Calculated properties

Task: estimate the MS1 result for AuLuSrS₃ (Cmcm).
Answer: hole mass (harmonic mean over directions) 0.697 m_e

Q: What does r2SCAN+D3(BJ) give for ordered In₀.₅Ga₀.₅BN₂ (I4̄2m)?
A: The hole mass (harmonic mean over directions) is 0.486 m_e.

Q: What does PBEsol give for PdKCsICl₃ (Pm) (remark: doubtful)?
A: The hole mass (harmonic mean over directions) is 1.859 m_e.

Q: What does PBEsol give for CuAl3As2Se2 (P-4m2)?
A: The hole mass (harmonic mean over directions) is 0.348 m_e, the shear modulus (Hill average) is 33.45 GPa, the Young's modulus (Hill average) is 87.00 GPa, the elastic constant C11 is 128.0 GPa and the elastic constant C12 is 34.00 GPa.

Task: estimate the r2SCAN result for Zn₃AsClI₂ (Pm).
Answer: hole mass (harmonic mean over directions) 0.335 m_e

Q: What does PBEsol+D3(BJ) give for AsSeCl (R3m)?
A: The hole mass (harmonic mean over directions) is 0.676 m_e.

Task: estimate the LDA result for AgAuAl2O4 (P-6m2).
Answer: hole mass (harmonic mean over directions) 0.460 m_e

Q: What does PBEsol give for Sc₂Ca₂O₅ (C2/m) (remark: doubtful)?
A: The hole mass (harmonic mean over directions) is 1.403 m_e.